Cs2Li4SrGe16Si8P24 (space group P4/m)
functional: r²SCAN+rVV10
theoretical density: 3.34 g/cm^3
energy above the lowest-energy combination of other phases: 35 meV atom⁻¹
cohesive energy per atom: 3.88 eV/atom

InN (space group P63mc), (11-20) surface
functional: r²SCAN+rVV10
valence band maximum below the vacuum level: 5.42 eV

Cs2HfTe3 (space group Cmcm)
functional: HSE
calculated smallest direct band-gap energy E_g,dir: 1.59 eV
calculated band gap in the presence of spin-orbit coupling: 1.51 eV

Ga2SbAs (space group I-42d), Ge on Ga's site
functional: a hydrogen-like model (on r²SCAN's band mass)
remark: a hydrogen-like estimate
HSE06 depth of the defect's deepest level from the nearer band edge: 0.00 eV
E_C − E_D for Ge (HSE06): 0.00 eV